Calculated properties

alpha-selenium dioxide by r²SCAN+rVV10 -> calculated band gap 3.96 eV
Ta2W3Mo4 [P-3m1] by DFT (PBEsol) -> calculated band gap 0.00 eV
InSeCl7 [P1] by rev-vdW-DF2 -> calculated band gap 2.67 eV
Sr2VO3 [C2/m] by HISS -> calculated band gap 3.59 eV
Cr5Ir [P4/mmm], 8 GPa by r2SCAN meta-GGA (remark: doubtful) -> calculated band gap 0.00 eV
Pb4SSeTe2 [P4mm] by HLE16 -> calculated band gap 1.28 eV
Au3Ni4In2 [C2/m], -2% biaxial strain parallel to (001) by r2SCAN meta-GGA -> calculated band gap 0.00 eV
Mg2SiSe4 [P-3m1] by HSE06 hybrid DFT -> calculated band gap 2.24 eV
WPt5 [P4/mmm], using the CrPt5 cell parameters by WC -> calculated band gap 0.00 eV
Ru4CoIr7 [C2], -3.6% uniaxial strain along [010], other dimensions held by HSE06 hybrid DFT -> calculated band gap 0.00 eV
RbFeO6I [P312], 5 GPa by M08-SO -> calculated band gap 6.24 eV
dicobalt boride [I4/mcm] by HSE12s (remark: doubtful: it relaxed to a cell whose proportions differ from the given one's by over 8%) -> calculated band gap 0.00 eV; vs experiment: band gap 0 eV (a metal, no gap)
TlZnSbBr6 [P312] by DFT (PBEsol) -> calculated band gap 2.46 eV
antimony selenide [P-3m1] by r²SCAN0 -> calculated band gap 1.10 eV; vs experiment: Sb2Se3 (Pnma): band gap 1.2 eV (300 K)
Sc2CoAl4Ge2 [I4/mmm], -1.2% biaxial strain parallel to (100) by r²SCAN+SOC -> calculated band gap 0.00 eV
Ca2ScTaO6 [P4/mmm] by vdW-DF-C09 -> calculated band gap 1.93 eV